A neutral Ta vacancy defect (next to 2 As and 4 P) in Ta3MoAsP3 (Amm2) (24 atoms per supercell, pure elements as reference) was studied in SevenNet-l3i5 (machine-learned potential), where its defect formation enthalpy ΔHf equals 2.33 eV.
Neutral antisite Ge on the Pd sublattice in HfPdGe (P6_3mc) (36 atoms per supercell, pure elements as reference) was studied in r2SCAN meta-GGA, where its defect formation enthalpy ΔHf equals 2.63 eV.
Within r2SCAN+SOC, neutral antisite Al on the Cu sublattice (site 3 of 3) in Ca2Cu4AlGe3 (P-4m2) (30 atoms per supercell, pure elements as reference) (remark: doubtful: it includes the strain energy of another functional's geometry) is found to have a defect formation enthalpy ΔHf of 0.22 eV.
Within WC, a neutral Mg-on-Cd antisite (site 2 of 2) in Mg5Cd3S8 (P-4) (32-atom cell, from the pure elements) (remark: doubtful: it includes the strain energy of another functional's geometry) is found to have a defect formation enthalpy ΔHf of -1.60 eV.
Within SCAN+rVV10, a neutral S interstitial in Hf2ZrS4Se2 (P3m1) (36-atom cell, from the pure elements) (remark: doubtful: it includes the strain energy of another functional's geometry) is found to have a defect formation enthalpy ΔHf of 1.16 eV.
A neutral Ge vacancy defect (next to 2 Ge, 2 Ir and 4 Ni) in IrNiGe2 (Pmc2_1) (32 atoms per supercell, pure elements as reference) was studied in GGA-PBEsol, where its defect formation enthalpy ΔHf equals 3.02 eV.
Neutral antisite Al on the Co sublattice in CoAl3 (Cmcm) (24-atom host supercell, Al-rich regime) was studied in WC (remark: doubtful: it includes the strain energy of another functional's geometry), where its defect formation enthalpy ΔHf equals 0.92 eV.
A neutral Fe vacancy defect in FeCo4Al5 (P4/mmm) (40 atoms per supercell, pure elements as reference) was studied in GGA-PBEsol, where its defect formation enthalpy ΔHf equals 0.96 eV.
A neutral Cu vacancy (site 2 of 2) in Cu3AlS4 (I-42m) (40-atom cell, from the pure elements) was studied in vdW-DF3-opt2 (remark: doubtful: it includes the strain energy of another functional's geometry), where its defect formation enthalpy ΔHf equals 1.63 eV.
A neutral Al vacancy defect (site 1 of 2) in HfZr2Rh2NiAl3 (Cm) (27 atoms per supercell, pure elements as reference) was studied in r2SCAN+SOC (remark: doubtful: it includes the strain energy of another functional's geometry), where its defect formation enthalpy ΔHf equals 2.85 eV.
A neutral Ag vacancy defect (next to 6 Al and 3 Zr) in ZrAgAl (P31m) (27 atoms per supercell, pure elements as reference) was studied in MS-B86bl (remark: doubtful: it includes the strain energy of another functional's geometry), where its defect formation enthalpy ΔHf equals 1.24 eV.
A neutral In vacancy defect (site 3 of 5) in In5Ga2P5As2 (Imm2) (28 atoms per supercell, pure elements as reference) was studied in GGA-PBEsol, where its defect formation enthalpy ΔHf equals 3.00 eV.
A neutral Zn vacancy defect in Pd2NiZn (Fm-3m) (32 atoms per supercell, pure elements as reference) was studied in PET-OMat-S (machine-learned potential), where its defect formation enthalpy ΔHf equals 2.21 eV.
A neutral C interstitial in Ti2WTa2C5 (R3m) (40-atom cell, from the pure elements) was studied in r2SCAN+SOC (remark: doubtful: it includes the strain energy of another functional's geometry), where its defect formation enthalpy ΔHf equals 5.18 eV.
Within GGA-PBEsol, the neutral Nb self-interstitial in LaNbSi3 (P6_3/mmc) (30 atoms per supercell, pure elements as reference) is found to have a defect formation enthalpy ΔHf of 4.05 eV.
Within DFT-LDA, a neutral Mg vacancy defect (site 1 of 3) in CaMg5Se6 (C2/m) (36 atoms per supercell, pure elements as reference) (remark: doubtful: it includes the strain energy of another functional's geometry) is found to have a defect formation enthalpy ΔHf of 4.67 eV.
Within HSE06 hybrid DFT, a neutral Te vacancy (site 3 of 3) in Cu2GeTe3 (Fdd2) (24-atom cell, from the pure elements) (remark: doubtful: it includes the strain energy of another functional's geometry) is found to have a defect formation enthalpy ΔHf of 1.84 eV.
A neutral Cu vacancy (12-fold site) in AgCu5P (P4/mmm) (28-atom cell, from the pure elements) was studied in GAM (remark: doubtful: it includes the strain energy of another functional's geometry), where its defect formation enthalpy ΔHf equals 1.28 eV.
Neutral antisite Ag on the Hf sublattice (next to 9 Ag and 1 Pd) in Hf2PdAg3 (P4mm) (24 atoms per supercell, pure elements as reference) was studied in GGA-PBEsol, where its defect formation enthalpy ΔHf equals 0.72 eV.
Within GGA-PBEsol, neutral antisite Cu on the In sublattice in Heusler TiCu2In (Fm-3m) (32 atoms per supercell, pure elements as reference) is found to have a defect formation enthalpy ΔHf of 0.13 eV.
Within HSE06 hybrid DFT, a neutral Sb vacancy defect in Al8P3As4Sb (Pm) (64 atoms per supercell, pure elements as reference) (remark: doubtful: it includes the strain energy of another functional's geometry) is found to have a defect formation enthalpy ΔHf of 2.84 eV.
A neutral Cu interstitial in Mg2Cd2Se3Te (R3m) (32-atom cell, from the pure elements) was studied in DFT-LDA (remark: doubtful: it includes the strain energy of another functional's geometry), where its defect formation enthalpy ΔHf equals 2.06 eV.
Within r2SCAN meta-GGA, a neutral O vacancy defect (3-fold site) in PdAgO3 (Cmmm) (30 atoms per supercell, pure elements as reference) is found to have a defect formation enthalpy ΔHf of 1.44 eV.
Neutral antisite P on the Al sublattice (site 2 of 3) in In4Al3P7 (R3m) (42 atoms per supercell, pure elements as reference) was studied in r2SCAN meta-GGA, where its defect formation enthalpy ΔHf equals 3.23 eV.